First-principles data

Formula  Case  Functional  Remark  Shortest Hf–O bond [angstrom]  Distance from Hf to its farthest bonded O neighbor [angstrom]  Bond length between surface Hf and adsorbate N [angstrom]
hydroxylated monoclinic HfO$_{2}$($\bar{1}$11) surface (2.3 terminal OH/nm², 2.3 bridging OH/nm²)  surface Hf atom (bonded to 6 O, and to N of the adsorbate; 1.5 Å below the adsorbate-free surface's top heavy atom) beside the adsorbed product of the step O-H* + O-Hf(C5H5)(NMe2)2* → (O)2Hf(C5H5)(NMe2)* + HNMe2 (earlier: HfCp(NMe2)3 binds at O-H and loses NMe2 as HNMe2), coverage 0.76 per nm²  r2SCAN+rVV10  the product may have lower forms  2.11  2.20  2.33